First-principles data

Within HSE06+D3, beta-lead(II) oxide (space group No. 57) is found to have a conduction-band effective mass of 0.37 mₑ.
Within DFT (PBEsol), SnPtS4 (space group Imma) (on the lattice of SnPtSe4) is found to have a conduction-band effective mass of 0.54 mₑ.
monoclinic NaCu<sub>7</sub>O<sub>4</sub> (space group No. 12) was studied in AM05, where its conduction-band effective mass equals 1.56 mₑ.
Within DFT (r2SCAN), tetragonal CdZrN<sub>2</sub> (space group No. 141) is found to have a conduction-band effective mass of 0.23 mₑ.
Within r2SCAN+rVV10+SOC, triclinic C<sub>9</sub>Fe<sub>3</sub>O<sub>9</sub>Te<sub>2</sub> (space group No. 2) (pressure: 1.5 GPa) (remark: doubtful) is found to have a conduction-band effective mass of 3.91 mₑ.
hexagonal WMo<sub>2</sub>Se<sub>6</sub> (space group No. 187) (-3% (0001) biaxial strain) was studied in r2SCAN+D3(BJ), where its conduction-band effective mass equals 0.49 mₑ.
Within mBEEF, trigonal ordered GaSi<sub>0.5</sub>Ge<sub>0.5</sub>O<sub>3</sub> (space group No. 157) is found to have a conduction-band effective mass of 0.32 mₑ.
Within GLLB-SC, CdBH5 (space group C2/c) (-1% biaxial strain in the (001) plane) is found to have a conduction-band effective mass of 0.65 mₑ.
orthorhombic C<sub>2</sub>Cl<sub>2</sub>FNS (space group No. 19) (+1.2% (001) biaxial strain) was studied in HSEsol, where its conduction-band effective mass equals 2.87 mₑ.
monoclinic ordered ScGa<sub>2</sub>Al<sub>0.5</sub>In<sub>0.5</sub>O<sub>6</sub> (space group No. 5) (uniaxial strain ∥ [100]: -2%) was studied in DFT (PBEsol), where its conduction-band effective mass equals 0.34 mₑ.
Within DFT (PBEsol), rhombohedral Cs<sub>3</sub>K<sub>2</sub>AuBi<sub>2</sub> (space group No. 166) (sheared by +1.8% between the [0001] and [11-20] axes) is found to have a conduction-band effective mass of 0.15 mₑ.
Within TASK, rhombohedral La<sub>3</sub>Au<sub>3</sub>AsP<sub>2</sub>H<sub>3</sub> (space group No. 146) (remark: doubtful) is found to have a conduction-band effective mass of 0.61 mₑ.